silicon dangling bond bonded to three N with P substituted for the silicon atom, near the interface of Si3N4 on the polar faces of GaN, 5.1 Å from the N-face GaN (000-1) interface (interface 2) into the amorphous Si3N4 / TASK (remark: one site in one model; the same calculation in HSE06 missed its lab check) / transition level above valence band of GaN (0/-1) 2.78 eV
O interstitial near the SiO2/GaN(1-100) interface, 0.7 Å deep in a-SiO2 from interface 1, coordination 2 Ga + 1 Si (q = +2), 1 Ga + 1 Si (q = -2) / TASK (remark: one site in one model; the same calculation in HSE06 missed its lab check) / transition level above valence band of GaN (0/-2) 2.36 eV
an N vacancy with added F near the interface of pseudomorphic Al0.25Ga0.75N on GaN(0001), 1.6 Å into the Al0.25Ga0.75N from interface 2, the N face, (000-1), of GaN against Al0.25Ga0.75N / DFT-HSE06 (remark: one site in one model; a metastable level; this method missed its lab check) / transition level above valence band of GaN (+2/+1) 2.77 eV / transition level above valence band of GaN (+1/0) 2.33 eV
V_Ga + 2 H near the Al2O3/GaN(0001) interface, distance from interface 1 0.8 Å, within GaN, (0001) Ga-face in contact with Al2O3 / DFT-HSE06 (remark: one site in one model; a metastable level; includes a wider rearrangement of the stack; this method missed its lab check) / transition level above valence band of GaN (+3/+2) 1.19 eV